DFT results

## CuAu-ordered CuInS2 (P-4m2)
r2SCAN results
frequency of the lowest Γ-point optical mode (negative values denote imaginary frequencies): 66.33 cm^-1
average κ_L at room temperature: 9.947 W/(m·K)
lattice thermal conductivity κ_⊥ (normal to c) at room temperature: 10.59 W/(m·K)
c-axis component of the lattice thermal conductivity tensor at room temperature: 8.666 W/(m·K)
mean κ_lat of the monoisotopic crystal at room temperature: 10.01 W/(m·K)
experiment: CuInS2 (chalcopyrite, I-42d): thermal conductivity 0.037 W/(cm K), or 3.7 W/(m K)

## WTaSe₃Te (P3m1)
r2SCAN+D3(BJ) results
frequency of the lowest Γ-point optical mode (negative values denote imaginary frequencies): 19.98 cm^-1

## Al₂GaN₂P (I4̄m2)
HSE06 results
remark: doubtful: it includes the strain energy of another functional's geometry
E_f: -0.68 eV/atom

## AlGa₄As₅ (Imm2)
r2SCAN0 results
calculated E_gap: 2.47 eV
experiment: Al0.2Ga0.8As (alloy, F-43m): band gap 1.76 eV (film, low temperature, -400 mV bias, photocurrent onset)

## PtIrSr₂N₂ (Pmmm)
PBEsol results
E_f: -0.70 eV/atom

## Al₂CuNiCo (P3m1), sheared by +3% between the [0001] and [11̄00] axes
r2SCAN-L results
DOS within ~0.2 eV of E_F: 0.572 states/eV per atom
strain-induced change in total energy: 1.774 meV per atom
shear stress τ: 1.459 GPa

## Li₂GeSe₂Te (Imm2), -1.5% isotropic strain within the (001) plane
SevenNet-0 (machine-learned potential) results
strain-induced change in total energy: 1.011 meV per atom
average in-plane stress (σ_xx + σ_yy)/2 (tensile > 0): -0.411 GPa

## CuRuZr₄ (Cmmm)
PBEsol results
frequency of the lowest Γ-point optical mode (negative values denote imaginary frequencies): 94.62 cm^-1

## SnNiSrGe₂ (I4mm)
HSE06 results
volume: 20.8 Å3/atom

## PbCsBr₃ (I4/mcm), -0.8% isotropic strain within the (110) plane
HSE06 results
calculated lowest direct band-gap energy E_dir: 2.474 eV

## TaNb2Au6 (R-3m)
PET-MAD-S 1.6 (machine-learned potential) results
E_f: -0.12 eV/atom

## Cu2FeSiS4 (I-42m)
HSE06 results
remark: not the ground state
electron effective mass: 1.10 mₑ

## In₂CdSeTe₃ (P1)
PET-OMat-S+D3(BJ) (machine-learned potential) results
Debye characteristic temperature from elastic data: 168.3 K

## CaSr₂BaSe₂S₂ (P2/m)
optB88-vdW results
E_f: -2.39 eV/atom

## Ga₂In₃P₄Sb (Cm), sheared by +1.5% between the [100] and [010] axes
HSE06 results
remark: without LO-TO splitting
top zone-centre optical mode: 360 cm^-1

## CaCu₂GeSe₄ (I4̄2m)
PBEsol results
reciprocal of the direction-averaged inverse hole effective mass: 0.673 mₑ
VRH shear modulus G: 9.60 GPa
Young's modulus E in the Hill approximation: 27.22 GPa
single-crystal elastic constant C11: 81.82 GPa
single-crystal elastic constant C12: 64.35 GPa

## RuIrCaSi₂ (I4̄m2)
HSE06 results
single-crystal elastic constant C33: 195.8 GPa
single-crystal elastic constant C44: 72.48 GPa
Hill-averaged Poisson ratio: 0.233
polycrystalline longitudinal sound velocity: 5.780 km s⁻¹
polycrystalline shear wave velocity: 3.411 km s⁻¹
Debye characteristic temperature from elastic data: 440.6 K

## TaMo3 (P4/mmm)
r2SCAN results
calculated E_gap: 0.00 eV

## Zn₂Cd₃MgSe₆ (P3m1)
HSE06 results
frequency of the lowest Γ-point optical mode (negative values denote imaginary frequencies): 24.51 cm^-1

## Sr₄SSe₃ (Pmmm)
r2SCAN results
E_f: -2.40 eV/atom

## PdLiKO₂ (C2/m)
PBEsol results
frequency of the lowest Γ-point optical mode (negative values denote imaginary frequencies): -54.63 cm^-1
relative permittivity ε_r (electronic contribution, averaged over directions): 4.066
directionally averaged long-wavelength refractive index: 2.016

## LiTlS (P3m1)
MACE-MPA-0 (machine-learned potential) results
remark: without LO-TO splitting
top zone-centre optical mode: 355 cm^-1

## Be₃HgS₃Te (R3m)
PBEsol results
E_f: -0.70 eV/atom

## InLuY₂Mg₂ (P3̄m1), -0.75% isotropic strain within the (0001) plane
BLYP results
volume: 26.9 Å3/atom

## Ga2AlBSb4 (P3m1), +2% biaxial strain in the (0001) plane
rev-vdW-DF2 results
volume: 28.1 Å3/atom

## Pb2TiS3Se3 (P3m1)
r2SCAN+D3(BJ) results
E_f: -0.52 eV/atom

## PdPt₂Cr (P4/mmm)
MACE-MPA-0 (machine-learned potential) results
volume: 15.1 Å3/atom

## Sn₄Se₇S (R3m)
mBEEF results
electron effective mass: 0.40 mₑ

## Si₂CGe (Pmm2), under uniaxial strain of -2.25% in the [010] direction, other dimensions fixed
PET-MAD-S 1.6 (machine-learned potential) results
strain-induced change in total energy: 4.959 meV per atom
uniaxial stress (+ tensile, − compressive): -4.634 GPa

## Co2CdGe2 (C2/m)
r2SCAN results
DOS within ~0.4 eV of E_F: 0.883 states/eV per atom

## GaBrI₂ (Cm), constrained to the AlBrI₂ lattice
LDA results
remark: without LO-TO splitting
top zone-centre optical mode: 294 cm^-1

## Na₂RbCsS₂ (P4mm)
HSE06 results
E_f: -1.14 eV/atom